Simulation summary

| formula | symmetry | system | method | result | measured |
|---|---|---|---|---|---|
| Nb6C3P2SI | #160 | - | r²SCAN+D3 | D_calc 6.88 g/cm3; decomposition energy (negative if stable) 89 meV atom⁻¹; total DOS at the Fermi energy 0.30 per eV per atom | - |
| CdBe4Te5 | #119 | - | r²SCAN+rVV10 | D_calc 5.31 g/cm3; cohesive energy 3.38 eV atom⁻¹ | - |
| MgWN2 | #160 | - | DFT (r2SCAN) | D_calc 10.02 g/cm3; decomposition energy (negative if stable) 39 meV atom⁻¹; cohesive energy 5.85 eV atom⁻¹ | - |
| Rh8CdZn7Sb8 | Fm-3m | - | r²SCAN+rVV10 | D_calc 8.77 g/cm3; decomposition energy (negative if stable) 68 meV atom⁻¹; cohesive energy 3.81 eV atom⁻¹; total DOS at the Fermi energy 0.54 per eV per atom | - |
| Sr-hardystonite (strontium zinc silicate) | - | - | DFT (r2SCAN) | D_calc 4.10 g/cm3; cohesive energy 5.88 eV atom⁻¹ | - |
| PbY2ThTe6 | #12 | - | r²SCAN+rVV10 | D_calc 6.31 g/cm3; decomposition energy (negative if stable) 53 meV atom⁻¹; cohesive energy 4.63 eV atom⁻¹ | - |
| Mg3SnTe2I4 | #166 | - | r²SCAN+rVV10 | D_calc 4.87 g/cm3; decomposition energy (negative if stable) 32 meV atom⁻¹; cohesive energy 2.94 eV atom⁻¹ | - |
| InMo2O4 | #187 | - | DFT (r2SCAN) | D_calc 5.64 g/cm3; cohesive energy 5.26 eV atom⁻¹; total DOS at the Fermi energy 0.208 per eV per atom | - |
| AlCr2O5 | Cmcm | - | DFT (r2SCAN) | D_calc 4.26 g/cm3; decomposition energy (negative if stable) 71 meV atom⁻¹; cohesive energy 5.64 eV atom⁻¹; total DOS at the Fermi energy 0.43 per eV per atom | - |
| wurtzite manganese(II) oxide | - | - | DFT (r2SCAN) | D_calc 4.58 g/cm3; decomposition energy (negative if stable) 8 meV atom⁻¹; cohesive energy 4.94 eV atom⁻¹ | MnO (Fm-3m): density 5.43 g/cm³ (293 K), cohesive energy 4.742 eV per atom (298 K) |
| CdAs2O6 | P-31m | - | DFT (r2SCAN) | D_calc 5.97 g/cm3; decomposition energy (negative if stable) -65 meV atom⁻¹; cohesive energy 4.06 eV atom⁻¹ | - |
| Nb2Mn2FeSi | Cmcm | - | DFT (r2SCAN) | D_calc 7.71 g/cm3; decomposition energy (negative if stable) 18 meV atom⁻¹; cohesive energy 5.11 eV atom⁻¹; total DOS at the Fermi energy 0.68 per eV per atom | - |
| Rb2Ti6O6N3 | #162 | - | DFT (r2SCAN) | D_calc 4.71 g/cm3; decomposition energy (negative if stable) 30 meV atom⁻¹; cohesive energy 6.11 eV atom⁻¹; total DOS at the Fermi energy 0.37 per eV per atom | - |
| Zr9C8 | #162 | - | DFT (r2SCAN) | D_calc 6.44 g/cm3; decomposition energy (negative if stable) -5 meV atom⁻¹; cohesive energy 7.59 eV atom⁻¹; total DOS at the Fermi energy 0.18 per eV per atom | - |
| Ta2Nb2C3As | #194 | - | DFT (r2SCAN) | D_calc 10.82 g/cm3; cohesive energy 7.51 eV atom⁻¹; total DOS at the Fermi energy 0.24 per eV per atom | - |
| Na18PtV5Cl36 | #2 | - | hybrid DFT (HSE06) | D_calc 2.13 g/cm3; decomposition energy (negative if stable) 6 meV atom⁻¹ | - |
| K8H3O | R-3m | - | r²SCAN+rVV10 | D_calc 1.31 g/cm3; decomposition energy (negative if stable) 53 meV atom⁻¹; cohesive energy 1.86 eV atom⁻¹; total DOS at the Fermi energy 0.26 per eV per atom | - |
| VCoSb | F-43m | - | DFT (r2SCAN) | D_calc 7.84 g/cm3; decomposition energy (negative if stable) 53 meV atom⁻¹; cohesive energy 4.16 eV atom⁻¹; total DOS at the Fermi energy 0.96 per eV per atom | - |
| Zr3C2Bi2 | P-3m1 | - | DFT (r2SCAN) | D_calc 8.18 g/cm3; cohesive energy 6.05 eV atom⁻¹; total DOS at the Fermi energy 0.233 per eV per atom | - |
| Y3C4I2 | C2/m | - | rev-vdW-DF2 | D_calc 5.05 g/cm3; decomposition energy (negative if stable) 39 meV atom⁻¹; total DOS at the Fermi energy 0.23 per eV per atom | - |
| Ba8Pb4O15 | P4mm | no spin | hybrid DFT (HSE06) | D_calc 7.18 g/cm3 | - |
| CaIrSi | P213 | - | DFT (r2SCAN) | D_calc 6.85 g/cm3; decomposition energy (negative if stable) 115 meV atom⁻¹; cohesive energy 5.42 eV atom⁻¹; total DOS at the Fermi energy 0.65 per eV per atom | - |
| BaGe (barium monogermanide) | #141 | - | r²SCAN+rVV10 | D_calc 5.30 g/cm3; decomposition energy (negative if stable) 54 meV atom⁻¹; cohesive energy 3.83 eV atom⁻¹; total DOS at the Fermi energy 0.21 per eV per atom | - |
| NaCa2SmS4 | #65 | - | DFT (r2SCAN) | D_calc 3.40 g/cm3; decomposition energy (negative if stable) 1 meV atom⁻¹ | - |
| Ag3TaF8 | I422 | - | DFT (r2SCAN) | D_calc 6.34 g/cm3; decomposition energy (negative if stable) 37 meV atom⁻¹; cohesive energy 4.29 eV atom⁻¹ | - |
| Zr2Ti6N8Te | Cmmm | - | DFT (r2SCAN) | D_calc 5.12 g/cm3; decomposition energy (negative if stable) 103 meV atom⁻¹; cohesive energy 6.46 eV atom⁻¹; total DOS at the Fermi energy 0.27 per eV per atom | - |
| TiGeF6 | #198 | - | DFT (r2SCAN) | D_calc 2.92 g/cm3; decomposition energy (negative if stable) 6 meV atom⁻¹; cohesive energy 4.82 eV atom⁻¹ | - |
| K2SbH | #107 | - | r²SCAN+rVV10 | D_calc 2.32 g/cm3; decomposition energy (negative if stable) 13 meV atom⁻¹; cohesive energy 2.17 eV atom⁻¹ | - |
| IrPt6CuSi4 | #111 | - | DFT (r2SCAN) | D_calc 14.13 g/cm3; total DOS at the Fermi energy 0.251 per eV per atom | - |
| Cu3AuO4 | P-6m2 | - | DFT (r2SCAN) | D_calc 8.37 g/cm3; decomposition energy (negative if stable) 63 meV atom⁻¹; cohesive energy 3.87 eV atom⁻¹; total DOS at the Fermi energy 0.18 per eV per atom | - |
| Ta3Si | P42/n | - | DFT (PBEsol) | D_calc 14.34 g/cm3; decomposition energy (negative if stable) -15 meV atom⁻¹; total DOS at the Fermi energy 0.57 per eV per atom | density 14.11 g/cm³ (PTi3 type) |
| Sc6Ti7N12 | #148 | - | DFT (r2SCAN) | D_calc 4.81 g/cm3; decomposition energy (negative if stable) 32 meV atom⁻¹; cohesive energy 6.56 eV atom⁻¹; total DOS at the Fermi energy 0.35 per eV per atom | - |